According to r2SCAN+rVV10, Li2CaCeF8 (space group I-4) has a bulk modulus B0 of 77 GPa.
According to TASK, smithite (AgAsS2) (space group C2/c) has a computed direct–fundamental bandgap difference (TASK) of 0.09 eV.
According to BSE on r2SCAN, MgGa2SiN4 (space group I-42m) has a linear dichroism in N K-edge XAS of 0.64 Mb and an E_CBM − E_peak for the first N K-edge XANES peak (BSE) of -1.1 eV.
According to r2SCAN+rVV10, CaAg2SnS4 (space group I-42m) has a net magnetization of 0.0 μ_B/atom.